Compound & Space group & Case & Method & Remark & a$_{iso}$(¹⁷O) [MHz] & ¹⁷O dipolar hyperfine coupling T (A∥ = a$_{iso}$ + 2T) [MHz] & Nuclear quadrupole coupling constant of ¹⁷O [MHz] & Local spin population from Voronoi analysis [electrons] \\
\hline
HfO$_{2}$ & No. 29 & defect pair of an O interstitial and a substitutional Ti impurity at the Hf site, charge +1, spin 1/2, about C1 symmetry, nucleus: O with 3 Hf at 2.05 to 2.13 Å and 1 Ti at 2.70 Å, 2.52 Å from the atom with the most spin & PBEsol on HSE06 geometries & this charge is never the stable one; the electron may be partly the host's own & -7.93 & -5.78 & -1.20 & 0.035 \\